Computed values

At the r²SCAN level, MnTi2Se4 in C2/m (spins up-up-down) shows a max. atomic spin moment m_s of 3.901 μ_B and a relative total energy (ferromagnetic start = 0) of 75.56 meV per Mn atom.
At the GGA-PBEsol level, Zn4Hg4Se7Te in P3m1 shows an atomic volume of 26.2 Å³/atom.